Calculated properties

At the r2SCAN level, an O atom (bonded to 1 Ga and 2 Zn; 2.67 Å from the defect) at interstitial H (charge -1; as H on metal; nearest metals Ga at 1.6 Å, Zn at 2.0 Å, Zn at 2.1 Å, Zn at 3.2 Å and Zn at 3.3 Å) in amorphous In-Ga-Zn oxide (In:Ga:Zn = 1:3:6) (remark: not checked against measurements; a learned potential made the glass; usually not the lowest form at this charge; without the cell's charged background, about 0.2 eV higher per unit of positive charge; with the core hole its sign may differ) shows an initial-state O 1s binding-energy shift (relative to its element's mean in the defect-free film) of -0.14 eV and an initial-state O 1s binding-energy shift (relative to the same atom without the defect) of -0.14 eV.

According to r2SCAN, an O atom (bonded to 2 In and 2 Zn; 2.76 Å from the defect) at an O vacancy holding one H (charge +1; as H on metal; the missing O was bonded to 2 In and 1 Ga; nearest metals Ga at 1.7 Å, In at 2.2 Å, In at 2.3 Å, Zn at 2.7 Å and Zn at 3.5 Å) in a-In–Ga–Zn–O with cation ratio In:Ga:Zn = 4:2:3 (remark: not checked against measurements; a learned potential made the glass; without the cell's charged background, about 0.2 eV higher per unit of positive charge; with the core hole its sign may differ) has an initial-state O 1s binding-energy shift (relative to its element's mean in the defect-free film) of 0.20 eV and an initial-state O 1s binding-energy shift (relative to the same atom without the defect) of 0.25 eV.

According to r2SCAN, an O atom (neighbours Ga at 1.86 Å (which has 5 O), Ga at 1.91 Å (5 O), In at 2.15 Å (5 O)) in a-In–Ga–Zn–O with cation ratio In:Ga:Zn = 2:1:2 (quenched, defect-free, sample ID 1) (remark: not checked against measurements; a learned potential made the glass) has an initial-state O 1s binding-energy shift (relative to its element's mean in the defect-free film) of -0.39 eV.

At the r2SCAN level, an O atom (bonded to 4 Zn; 3.40 Å from the defect) at an O vacancy (charge +2; the missing O was bonded to 4 Zn; nearest metals Zn at 2.1 Å, Zn at 2.5 Å, Zn at 2.6 Å, Zn at 2.7 Å and Zn at 3.7 Å) in amorphous In-Zn-O with In:Zn = 1:5 (remark: not checked against measurements; a learned potential made the glass; includes a lasting rearrangement of the glass; without the cell's charged background, about 0.2 eV higher per unit of positive charge; with the core hole its sign may differ) shows an initial-state O 1s binding-energy shift (relative to its element's mean in the defect-free film) of 0.47 eV and an initial-state O 1s binding-energy shift (relative to the same atom without the defect) of 0.40 eV.

According to r2SCAN, an O atom (neighbours Ga at 1.83 Å (which has 4 O), In at 2.10 Å (6 O), In at 2.14 Å (5 O)) in amorphous In-Ga-Zn oxide (In:Ga:Zn = 1:2:1) (defect-free, quenched sample 4) (remark: not checked against measurements; a learned potential made the glass) has an initial-state O 1s binding-energy shift (relative to its element's mean in the defect-free film) of -0.01 eV.

According to r2SCAN, an O atom (bonded to 1 In, 1 Ga and 1 Zn; to 2 In, 1 Ga and 1 Zn without the defect; 2.85 Å from the defect) at an O vacancy (charge +2; the missing O was bonded to 3 In; nearest metals In at 2.1 Å, In at 2.4 Å, In at 2.5 Å, Ga at 3.1 Å and Zn at 3.5 Å) in a-In–Ga–Zn–O with cation ratio In:Ga:Zn = 5:1:3 (remark: not checked against measurements; a learned potential made the glass; without the cell's charged background, about 0.2 eV higher per unit of positive charge; with the core hole its sign may differ) has an initial-state O 1s binding-energy shift (relative to its element's mean in the defect-free film) of 0.44 eV and an initial-state O 1s binding-energy shift (relative to the same atom without the defect) of 0.42 eV.

According to r2SCAN, an O atom (bonded to 2 In and 1 Ga; 3.69 Å from the defect) at interstitial H (charge -1; as a hydroxyl; nearest metals Ga at 2.5 Å, Zn at 2.7 Å, In at 2.7 Å, Zn at 3.1 Å and In at 3.2 Å) in amorphous In-Ga-Zn oxide (In:Ga:Zn = 4:1:1) (remark: not checked against measurements; a learned potential made the glass; it may ionize in a larger cell; metals trap two of the electrons, and in HSE06 such forms are almost never as stable as charge +1; without the cell's charged background, about 0.2 eV higher per unit of positive charge; with the core hole its sign may differ) has an initial-state O 1s binding-energy shift (relative to its element's mean in the defect-free film) of -0.12 eV and an initial-state O 1s binding-energy shift (relative to the same atom without the defect) of 0.12 eV.

At the r2SCAN level, an O atom (bonded to 2 In and 1 Ga; 3.95 Å from the defect) at an O vacancy (charge +2; the missing O was bonded to 3 In and 1 Zn; nearest metals In at 2.2 Å, In at 2.4 Å, In at 2.8 Å, In at 3.3 Å and Zn at 3.5 Å) in amorphous InGaZnO4 of low density (5.53 g/cm³) (remark: not checked against measurements; a learned potential made the glass; includes a lasting rearrangement of the glass; without the cell's charged background, about 0.2 eV higher per unit of positive charge; with the core hole its sign may differ) shows an initial-state O 1s binding-energy shift (relative to its element's mean in the defect-free film) of 0.29 eV and an initial-state O 1s binding-energy shift (relative to the same atom without the defect) of 0.02 eV.

According to r2SCAN, an O atom (bonded to 2 In and 1 Ga; to 3 In and 1 Ga without the defect; 3.12 Å from the defect) at an O vacancy (charge 0; the missing O was bonded to 2 In, 1 Ga and 1 Zn; nearest metals In at 1.5 Å, In at 1.7 Å, Ga at 2.3 Å, Zn at 2.9 Å and Ga at 3.4 Å) in amorphous In-Ga-Zn oxide (In:Ga:Zn = 3:1:2) (remark: not checked against measurements; a learned potential made the glass; includes a lasting rearrangement of the glass; with the core hole its sign may differ) has an initial-state O 1s binding-energy shift (relative to its element's mean in the defect-free film) of 0.00 eV and an initial-state O 1s binding-energy shift (relative to the same atom without the defect) of -0.24 eV.

According to r2SCAN, an O atom (bonded to 3 Ga; 3.83 Å from the defect) at interstitial H (charge -1; as a hydroxyl; nearest metals Zn at 2.4 Å, Ga at 2.4 Å, Zn at 2.4 Å, Zn at 2.7 Å and Zn at 2.7 Å) in amorphous Ga-Zn-O with Ga:Zn = 1:2 (remark: not checked against measurements; a learned potential made the glass; metals trap two of the electrons, and in HSE06 such forms are almost never as stable as charge +1; without the cell's charged background, about 0.2 eV higher per unit of positive charge; with the core hole its sign may differ) has an initial-state O 1s binding-energy shift (relative to its element's mean in the defect-free film) of 0.22 eV and an initial-state O 1s binding-energy shift (relative to the same atom without the defect) of 0.24 eV.

According to r2SCAN, an O atom (bonded to 2 In and 1 Ga; 2.58 Å from the defect) at interstitial H (charge -1; as H on metal; nearest metals Ga at 1.8 Å, In at 2.1 Å, Zn at 2.6 Å, Zn at 2.7 Å and In at 3.0 Å) in a-In–Ga–Zn–O with cation ratio In:Ga:Zn = 2:1:1 (remark: not checked against measurements; a learned potential made the glass; usually not the lowest form at this charge; without the cell's charged background, about 0.2 eV higher per unit of positive charge; with the core hole its sign may differ) has an initial-state O 1s binding-energy shift (relative to its element's mean in the defect-free film) of -0.43 eV and an initial-state O 1s binding-energy shift (relative to the same atom without the defect) of -0.30 eV.

At the r2SCAN level, an O atom (neighbours Ga at 2.02 Å (which has 4 O), Zn at 2.03 Å (4 O), In at 2.14 Å (5 O), In at 2.15 Å (5 O); 2.39 Å from the defect) at an O vacancy (charge 0; the missing O was bonded to 1 In, 1 Ga and 2 Zn; nearest metals Ga at 1.7 Å, In at 1.8 Å, Zn at 1.9 Å, Zn at 2.8 Å and Zn at 2.9 Å) in amorphous In-Ga-Zn oxide (In:Ga:Zn = 5:1:6) (remark: not checked against measurements; a learned potential made the glass; with the core hole its sign may differ) shows an initial-state O 1s binding-energy shift (relative to its element's mean in the defect-free film) of 0.62 eV and an initial-state O 1s binding-energy shift (relative to the same atom without the defect) of 0.53 eV.

At the r2SCAN level, an O atom (bonded to 1 In and 2 Ga; 2.83 Å from the defect) at interstitial H (charge -1; as a hydroxyl; nearest metals Zn at 2.2 Å, In at 2.5 Å, In at 2.6 Å, Ga at 2.7 Å and Zn at 2.7 Å) in a-In–Ga–Zn–O with cation ratio In:Ga:Zn = 2:2:1 (remark: not checked against measurements; a learned potential made the glass; metals trap two of the electrons, and in HSE06 such forms are almost never as stable as charge +1; includes a lasting rearrangement of the glass; without the cell's charged background, about 0.2 eV higher per unit of positive charge; with the core hole its sign may differ) shows an initial-state O 1s binding-energy shift (relative to its element's mean in the defect-free film) of 0.23 eV and an initial-state O 1s binding-energy shift (relative to the same atom without the defect) of 0.10 eV.

According to r2SCAN, an O atom (bonded to 1 Ga and 2 Zn; 2.79 Å from the defect) at an O vacancy holding one H (charge -1; as H on metal; the missing O was bonded to 2 Ga and 1 Zn; nearest metals Ga at 1.8 Å, Zn at 1.9 Å, Ga at 2.7 Å, Ga at 3.1 Å and Ga at 3.4 Å) in amorphous In-Ga-Zn oxide (In:Ga:Zn = 1:1:4) (remark: not checked against measurements; a learned potential made the glass; it may ionize in a larger cell; metals trap two of the electrons, and in HSE06 such forms are almost never as stable as charge +1; without the cell's charged background, about 0.2 eV higher per unit of positive charge; with the core hole its sign may differ) has an initial-state O 1s binding-energy shift (relative to its element's mean in the defect-free film) of -0.05 eV and an initial-state O 1s binding-energy shift (relative to the same atom without the defect) of 0.22 eV.

At the r2SCAN level, an O atom (neighbours Ga at 1.83 Å (which has 4 O), In at 2.05 Å (5 O), In at 2.14 Å (6 O)) in a-In–Ga–Zn–O with cation ratio In:Ga:Zn = 3:2:1 (quenched, defect-free, sample ID 1) (remark: not checked against measurements; a learned potential made the glass) shows an initial-state O 1s binding-energy shift (relative to its element's mean in the defect-free film) of -0.06 eV.

At the r2SCAN level, an O atom (bonded to 4 Zn; 3.09 Å from the defect) at interstitial H (charge -1; as H on metal; nearest metals Zn at 1.6 Å, Zn at 1.7 Å, Zn at 2.2 Å, Zn at 2.8 Å and Zn at 3.2 Å) in amorphous Ga-Zn-O with Ga:Zn = 1:5 (remark: not checked against measurements; a learned potential made the glass; usually not the lowest form at this charge; includes a lasting rearrangement of the glass; without the cell's charged background, about 0.2 eV higher per unit of positive charge; with the core hole its sign may differ) shows an initial-state O 1s binding-energy shift (relative to its element's mean in the defect-free film) of -0.12 eV and an initial-state O 1s binding-energy shift (relative to the same atom without the defect) of 0.07 eV.